Simulation summary

InY2 (space group Pnma, orthorhombic), neutral missing yttrium atom (v_Y) | r2SCAN | ΔM_tot per vacancy: -1.75 Bohr magnetons
Ce2FeRu3 (space group R-3m), neutral Fe vacancy | r2SCAN+rVV10 | ΔM_tot per vacancy: 2.57 Bohr magnetons
InCu2S3 (space group Fdd2, orthorhombic), neutral missing copper atom (v_Cu) | r2SCAN | ΔM_tot per vacancy: 0.00 Bohr magnetons
Ta2YN4 (space group Cmcm, orthorhombic), neutral missing nitrogen atom (v_N) | r2SCAN | ΔM_tot per vacancy: 0.00 Bohr magnetons
Ni2CoTi3P6O24 (space group R3, rhombohedral), neutral missing oxygen atom (v_O) | r2SCAN+U | ΔM_tot per vacancy: 0.00 Bohr magnetons
wolframite WNiO4, neutral missing tungsten atom (v_W) | r2SCAN+U | ΔM_tot per vacancy: 0.00 Bohr magnetons
K6Si2O7 (space group P21/c), neutral Si vacancy | r2SCAN | ΔM_tot per vacancy: 0.00 Bohr magnetons
GaFeMgO4 (space group P4122, tetragonal), neutral missing oxygen atom (v_O) | r2SCAN+U | ΔM_tot per vacancy: 0.00 Bohr magnetons
Al4Ti2C5 (space group R-3m, rhombohedral), neutral missing carbon atom (v_C) | r2SCAN | ΔM_tot per vacancy: 0.00 Bohr magnetons
Ag3ZrTe4 (space group P-43m), neutral Zr vacancy | r2SCAN+rVV10 | ΔM_tot per vacancy: 0.00 Bohr magnetons
AlN, neutral missing nitrogen atom (v_N) | r2SCAN | ΔM_tot per vacancy: 1 Bohr magnetons
SnHf3N (space group Cmcm, orthorhombic), neutral missing nitrogen atom (v_N) | r2SCAN | ΔM_tot per vacancy: 0.00 Bohr magnetons
ZnLa4Se3 (space group I4/mmm, tetragonal), neutral missing selenium atom (v_Se) | r2SCAN+rVV10 | ΔM_tot per vacancy: 0.00 Bohr magnetons
Zr2HfN (space group Cmc21, orthorhombic), neutral missing nitrogen atom (v_N) | r2SCAN | ΔM_tot per vacancy: 0.00 Bohr magnetons
TaRuO4 (space group C2/m, monoclinic), neutral missing oxygen atom (v_O) | r2SCAN | ΔM_tot per vacancy: 0.89 Bohr magnetons
Ti8CO4 (space group P-4m2, tetragonal), neutral missing oxygen atom (v_O) | r2SCAN | ΔM_tot per vacancy: 0.00 Bohr magnetons
Ni5HfO10B2 (space group Pbam, orthorhombic), neutral missing oxygen atom (v_O) | r2SCAN+U | ΔM_tot per vacancy: 0.00 Bohr magnetons
InCd2CuS4 (space group I-42m, tetragonal), neutral missing cadmium atom (v_Cd) | r2SCAN | ΔM_tot per vacancy: 1.16 Bohr magnetons
InB3O6 (space group C2, monoclinic), neutral missing oxygen atom (v_O) | r2SCAN | ΔM_tot per vacancy: 0.00 Bohr magnetons
BiAuK2 (space group Cmcm, orthorhombic), neutral missing bismuth atom (v_Bi) | r2SCAN | ΔM_tot per vacancy: 0.00 Bohr magnetons
CuPdSr (space group Imma, orthorhombic), neutral missing copper atom (v_Cu) | r2SCAN | ΔM_tot per vacancy: 0.00 Bohr magnetons
In3Pd (space group Cmcm, orthorhombic), neutral missing palladium atom (v_Pd) | r2SCAN | ΔM_tot per vacancy: 0.00 Bohr magnetons
alpha-Nb2C (space group Pnma, orthorhombic), neutral missing carbon atom (v_C) | r2SCAN | ΔM_tot per vacancy: 0.00 Bohr magnetons
natrotantite (Ta4Na2O11), neutral missing oxygen atom (v_O) | r2SCAN | ΔM_tot per vacancy: 0.00 Bohr magnetons
Mn2BiO5 (space group Pbam, orthorhombic), neutral missing oxygen atom (v_O) | r2SCAN | ΔM_tot per vacancy: 2 Bohr magnetons
Pb2Cs2Te3 (space group C2/c, monoclinic), neutral missing tellurium atom (v_Te) | r2SCAN+rVV10 | ΔM_tot per vacancy: 0.00 Bohr magnetons
Cr3Fe3Li4Sb2O16 (space group Cm, monoclinic), neutral missing oxygen atom (v_O) | r2SCAN | ΔM_tot per vacancy: 0.00 Bohr magnetons
MgGeTeO6 (space group P-31c, trigonal), neutral missing oxygen atom (v_O) | r2SCAN+rVV10 | ΔM_tot per vacancy: 0.00 Bohr magnetons
InBiSe2 (space group C2/m, monoclinic), neutral missing bismuth atom (v_Bi) | r2SCAN+rVV10 | ΔM_tot per vacancy: 0.00 Bohr magnetons
SnPdPrH2 (space group P63/mmc, hexagonal), neutral missing praseodymium atom (v_Pr) | r2SCAN (remark: 4f moments left out) | ΔM_tot per vacancy: 0.00 Bohr magnetons
NbCuO3 (space group C2, monoclinic), neutral missing oxygen atom (v_O) | r2SCAN | ΔM_tot per vacancy: 0.00 Bohr magnetons
chalcopyrite GaAgSe2, neutral missing gallium atom (v_Ga) | r2SCAN | ΔM_tot per vacancy: 0.00 Bohr magnetons